compound & symmetry & system & functional & remark & result & experimental value \\
\hline
tetragonal Ga$_{2}$LaPt$_{2}$ & #129 & - & DFT (PBEsol) & - & V/N 19.1 A^3/atom & - \\
trigonal CoNb$_{2}$ & #164 & -3% equibiaxial strain in (0001) & r2SCAN meta-GGA & - & near-Fermi-level density of states (DOS, window half-width ≈ 0.2 eV) 0.747 states/eV per atom; spin polarization near E$_{F}$ 32.42 %; maximum spin magnetic moment on a single atom 1.414 μ_B & - \\
tetragonal BeMnS$_{2}$ & #122 & at 1.5 gigapascals & DFT (PBEsol) & - & magnetic moment per atom 0.00 Bohr magnetons per atom & - \\
AlCo & Pnma & - & optB88-vdW & - & calculated band gap 0.00 eV & AlCo (Pm-3m): band gap = 0 eV (metallic, no gap) \\
TiMnIrRu & P42/mmc & - & PET-OMat-S (machine-learned potential) & without LO-TO splitting & top zone-centre optical mode 327 cm⁻¹ & - \\
Rh4NiAuZn6 & I4/mmm & - & MACE-MPA-0 (machine-learned potential) & - & C$_{44}$ 81.51 GPa; Voigt-Reuss-Hill Poisson ratio ν$_{VRH}$ 0.337; polycrystalline longitudinal sound velocity 4.600 km/s; transverse elastic wave velocity in the polycrystal 2.284 km/s; Debye temperature from elastic constants 317.0 K & - \\
tetragonal CoGa$_{5}$Y & #123 & - & r2SCAN meta-GGA & - & V/N 16.9 A^3/atom & - \\
monoclinic CaGa$_{4}$O$_{7}$ & #15 & under uniaxial strain of +1.5% in the [010] direction & EV93 & - & calculated lowest direct bandgap 3.118 eV & - \\
Zr2FeRh & Fm-3m & - & DFT (PBEsol) & - & V/N 16.4 A^3/atom & - \\
monoclinic Ag$_{3}$Ba$_{2}$CuO$_{4}$ & #12 & +2.4% equibiaxial strain in (001) & r2SCAN meta-GGA & - & d$_{max}$ from Ba to its first coordination shell 3.040 Å; ε$_{zz}$ (z normal to the (001) plane) -2.373 % & - \\
trigonal Fe$_{2}$Se$_{6}$Sr & #162 & at 0.5 gigapascals & DFT-LDA & doubtful: the cell's symmetry or starting geometry may have kept it from a lower structure & magnetic moment per atom 0.11 Bohr magnetons per atom & - \\
orthorhombic Co$_{4}$Pt$_{2}$TaTi & #25 & - & EAM (force field) & - & V/N 13.5 A^3/atom & - \\